Simulation summary

compound; case; functional; remark; result
gas-phase ligand exchange Rh(C2H4)2(acac) + Si2H6 → RhH(C2H4)2 + CH3C(O)CHC(CH3)OSiH2SiH3; acac: acetylacetonate; PBE0-D3(BJ)//ωB97X-D3(BJ); not checked against measurements; 298 K reaction enthalpy 97.0 kJ mol⁻¹
gas-phase reaction Hf(N(CH3)2)4 + HCOOH → Hf(N(CH3)2)3(HCOO) + HN(CH3)2; -; PW6B95-D3(BJ)//ωB97X-D3(BJ); the same calculation in ωB97M-V missed its lab check on transition metals' reaction enthalpies; 298 K reaction enthalpy -109.9 kJ mol⁻¹
gas-phase protolysis Pt(CH3)3Cp + CH3OH → Pt(CH3O)(CH3)3 + CpH; -; ωB97M-V//ωB97X-D3(BJ); this method missed its lab check on transition metals' reaction enthalpies; "298 K reaction enthalpy 148.5 kJ mol⁻¹; Δ_rG(100 °C, 1 bar) 143.3 kJ mol⁻¹; Δ_rG(200 °C, 1 bar) 142.0 kJ mol⁻¹; Δ_rG(300 °C, 1 bar) 140.9 kJ mol⁻¹; Δ_rG(400 °C, 1 bar) 139.7 kJ mol⁻¹"
gas-phase protolysis TiCpCl3 + HI → TiCl3I + CpH; -; ωB97M-V//ωB97X-D3(BJ); this method missed its lab check on transition metals' reaction enthalpies; "298 K reaction enthalpy 49.1 kJ mol⁻¹; Δ_rG(100 °C, 1 bar) 41.7 kJ mol⁻¹; Δ_rG(200 °C, 1 bar) 40.1 kJ mol⁻¹; Δ_rG(300 °C, 1 bar) 38.7 kJ mol⁻¹; Δ_rG(400 °C, 1 bar) 37.5 kJ mol⁻¹"
gas-phase proton-transfer reaction SiH2I2 + (CH3)2NNH2 → SiH2INHN(CH3)2 + HI; -; PBE0-D3(BJ)//ωB97X-D3(BJ); -; 298 K reaction enthalpy 14.2 kJ mol⁻¹
gas-phase abstraction Ti(N(CH3)2)2Cl2 + SiCl3 → Ti(N(CH3)2)2Cl + SiCl4; -; PBE0-D3(BJ)//ωB97X-D3(BJ); the same calculation in ωB97M-V missed its lab check on transition metals' reaction enthalpies; 298 K reaction enthalpy -15.0 kJ mol⁻¹
protolysis of Rh(MeCp)(C6H8) with CH3SH in the gas phase, yielding Rh(CH3S)(C6H8) + MeCpH; MeCpH: 1-methylcyclopentadiene, chd: 1,3-cyclohexadiene; PBE0-D3(BJ)//ωB97X-D3(BJ); the same calculation in ωB97M-V missed its lab check on transition metals' reaction enthalpies; 298 K reaction enthalpy 118.6 kJ mol⁻¹
insertion reaction NiCl2 + SiF2 → Ni(SiClF2)Cl in the gas phase; -; ωB97M-V//ωB97X-D3(BJ); "this method missed its lab check on transition metals' reaction enthalpies; the bond is only partly broken in the product"; "298 K reaction enthalpy -109.6 kJ mol⁻¹; Δ_rG(100 °C, 1 bar) -48.8 kJ mol⁻¹; Δ_rG(200 °C, 1 bar) -32.6 kJ mol⁻¹; Δ_rG(300 °C, 1 bar) -16.6 kJ mol⁻¹; Δ_rG(400 °C, 1 bar) -0.7 kJ mol⁻¹"
gas-phase proton-transfer reaction SiH(CH3)3 + PH3 → CH3SiH(CH3)PH2 + CH4; -; PBE0-D3(BJ)//ωB97X-D3(BJ); -; 298 K reaction enthalpy -27.7 kJ mol⁻¹
gas-phase reaction MoH2Cp2 + SiCl(OSiH3)3 → MoHCp2Cl + SiH(OSiH3)3; "second reactant: a molecular model of a chloride; surface modeled: silica"; PBE0-D3(BJ)//ωB97X-D3(BJ); not checked against measurements; 298 K reaction enthalpy 44.8 kJ mol⁻¹
vapor-phase ligand metathesis of RhF6 with Al(C2H5)3 giving Rh(C2H5)F5 and Al(C2H5)2F; -; CCSD(T)//ωB97X-D3(BJ); "not checked against measurements; a species has a lower, rearranged form; a species is a high-lying quartet, not what would really form"; 298 K reaction enthalpy -342.5 kJ mol⁻¹
gas-phase proton-transfer reaction SiCl4 + CH3SH → SiCl3SCH3 + HCl; -; ωB97M-V//ωB97X-D3(BJ); -; "298 K reaction enthalpy 25.2 kJ mol⁻¹; Δ_rG(100 °C, 1 bar) 26.6 kJ mol⁻¹; Δ_rG(200 °C, 1 bar) 27.2 kJ mol⁻¹; Δ_rG(300 °C, 1 bar) 27.9 kJ mol⁻¹; Δ_rG(400 °C, 1 bar) 28.5 kJ mol⁻¹"
insertion reaction AlCl3 + GeH2 → Al(GeH2Cl)Cl2 in the gas phase; -; PW6B95-D3(BJ)//ωB97X-D3(BJ); the bond is only partly broken in the product; 298 K reaction enthalpy -124.0 kJ mol⁻¹
gas-phase proton-transfer reaction B(CH3)(NH2)2 + NH3 → B(NH2)3 + CH4; -; r2SCAN-D4//ωB97X-D3(BJ); -; 298 K reaction enthalpy -73.7 kJ mol⁻¹
gas-phase abstraction Cu(P(CH3)3)(acac) + OH → Cu(P(CH2)(CH3)2)(acac) + H2O; acac: acetylacetonate; r2SCAN-D4//ωB97X-D3(BJ); the same calculation in ωB97M-V missed its lab check on transition metals' reaction enthalpies; 298 K reaction enthalpy -90.7 kJ mol⁻¹
gas-phase reaction Hf(CH3O)3Cp + SiH(OSiH3)3 → HfH(CH3O)3 + Si(OSiH3)3(cyclo[CHCHCHCHCH]); "second reactant: a molecular model of a hydride; surface modeled: silica"; PBE0-D3(BJ)//ωB97X-D3(BJ); not checked against measurements; 298 K reaction enthalpy 128.9 kJ mol⁻¹
O-transfer channel of the gas-phase Co(CH2CHCH2)(CO)2 + N2O reaction leading to CoO(CH2CHCH2)(CO)2 + N2; -; r2SCAN-D4//ωB97X-D3(BJ); "the same calculation in ωB97M-V missed its lab check on transition metals' reaction enthalpies; a species has a lower, rearranged form"; 298 K reaction enthalpy -42.4 kJ mol⁻¹
silylation Ta((CH3)3CN)(N(CH3)2)3 + SiH2Cl2 → Ta((CH3)3CN)(N(CH3)2)2(SiHCl2) + HN(CH3)2 in the gas phase; -; ωB97M-V//ωB97X-D3(BJ); not checked against measurements; "298 K reaction enthalpy 57.5 kJ mol⁻¹; Δ_rG(100 °C, 1 bar) 49.9 kJ mol⁻¹; Δ_rG(200 °C, 1 bar) 48.7 kJ mol⁻¹; Δ_rG(300 °C, 1 bar) 47.7 kJ mol⁻¹; Δ_rG(400 °C, 1 bar) 46.8 kJ mol⁻¹"
the gas-phase protolysis Nb(N(CH3)2)5 + HI → Nb(N(CH3)2)4I + HN(CH3)2; -; PBE0-D3(BJ)//ωB97X-D3(BJ); the same calculation in ωB97M-V missed its lab check on transition metals' reaction enthalpies; 298 K reaction enthalpy -113.0 kJ mol⁻¹
the gas-phase oxidative addition RhH(PF3)3 + NH3 → RhH2(NH2)(PF3)3; -; PW6B95-D3(BJ)//ωB97X-D3(BJ); "the same calculation in ωB97M-V missed its lab check on transition metals' reaction enthalpies; a species has a lower, rearranged form; a species is a high-lying triplet, not what would really form"; 298 K reaction enthalpy 268.6 kJ mol⁻¹
the gas-phase protolysis Nb(CH3)3Cl2 + HCOOH → Nb(HCOO)(CH3)2Cl2 + CH4; -; r2SCAN-D4//ωB97X-D3(BJ); the same calculation in ωB97M-V missed its lab check on transition metals' reaction enthalpies; 298 K reaction enthalpy -145.2 kJ mol⁻¹
gas-phase Rh(hfac)(CO)2 + CH3OH oxidative addition yielding RhH(CH3O)(hfac)(CO)2; hfac: hexafluoroacetylacetonate; PBE0-D3(BJ)//ωB97X-D3(BJ); "the same calculation in ωB97M-V missed its lab check on transition metals' reaction enthalpies; a species has a lower, rearranged form"; 298 K reaction enthalpy 106.5 kJ mol⁻¹
vapor-phase ligand metathesis of AlHF2 with SiH4 giving AlH2F and SiH3F; -; ωB97M-V//ωB97X-D3(BJ); not checked against measurements; "298 K reaction enthalpy 60.4 kJ mol⁻¹; Δ_rG(100 °C, 1 bar) 56.5 kJ mol⁻¹; Δ_rG(200 °C, 1 bar) 55.5 kJ mol⁻¹; Δ_rG(300 °C, 1 bar) 54.6 kJ mol⁻¹; Δ_rG(400 °C, 1 bar) 53.6 kJ mol⁻¹"
O-transfer channel of the gas-phase Pt(PF3)3 + N2O reaction leading to PtO(PF3)3 + N2; -; PW6B95-D3(BJ)//ωB97X-D3(BJ); "the same calculation in ωB97M-V missed its lab check on transition metals' reaction enthalpies; a species has a lower, rearranged form; strong spin-orbit coupling is left out; a species is a high-lying triplet, not what would really form"; 298 K reaction enthalpy 89.3 kJ mol⁻¹
the gas-phase reaction CH2CCHNCH2 → CH2CCH + CH2N; -; r2SCAN+rVV10//PBE0-D3(BJ); not checked against measurements; ΔH_298K of reaction 249.1 kJ mol⁻¹
gas-phase proton-transfer reaction SiHCl2OH + H2O → SiCl2(OH)2 + H2; -; PBE0-D3(BJ)//ωB97X-D3(BJ); -; 298 K reaction enthalpy -92.9 kJ mol⁻¹
the gas-phase ligand exchange GaH(C2H5)2 + BH3 → GaH2(C2H5) + BH2CH2CH3; -; CCSD(T)//ωB97X-D3(BJ); not checked against measurements; 298 K reaction enthalpy -20.9 kJ mol⁻¹
the gas-phase ligand exchange Ru(acac)2(CO)2 + AlCl3 → Ru(acac)Cl(CO)2 + Al(acac)Cl2; acac: acetylacetonate; PW6B95-D3(BJ)//ωB97X-D3(BJ); not checked against measurements; 298 K reaction enthalpy -79.0 kJ mol⁻¹
the gas-phase protolysis SnH2Cl2 + H2 → SnH3Cl + HCl; -; ωB97M-V//ωB97X-D3(BJ); -; "298 K reaction enthalpy 70.2 kJ mol⁻¹; Δ_rG(100 °C, 1 bar) 63.2 kJ mol⁻¹; Δ_rG(200 °C, 1 bar) 61.6 kJ mol⁻¹; Δ_rG(300 °C, 1 bar) 60.1 kJ mol⁻¹; Δ_rG(400 °C, 1 bar) 58.8 kJ mol⁻¹"
gas-phase proton-transfer reaction VOCl3 + N2H4 → VO(NH2NH)Cl2 + HCl; -; r2SCAN-D4//ωB97X-D3(BJ); the same calculation in ωB97M-V missed its lab check on transition metals' reaction enthalpies; 298 K reaction enthalpy -15.2 kJ mol⁻¹
vapor-phase ligand metathesis of WO2Cl2 with SiF4 giving WO2ClF and SiClF3; -; ωB97M-V//ωB97X-D3(BJ); not checked against measurements; "298 K reaction enthalpy 49.3 kJ mol⁻¹; Δ_rG(100 °C, 1 bar) 42.3 kJ mol⁻¹; Δ_rG(200 °C, 1 bar) 40.3 kJ mol⁻¹; Δ_rG(300 °C, 1 bar) 38.2 kJ mol⁻¹; Δ_rG(400 °C, 1 bar) 36.2 kJ mol⁻¹"
insertion reaction WOF4 + SiF2 → WO(SiF3)F3 in the gas phase; -; PBE0-D3(BJ)//ωB97X-D3(BJ); the same calculation in ωB97M-V missed its lab check on transition metals' reaction enthalpies; 298 K reaction enthalpy -151.0 kJ mol⁻¹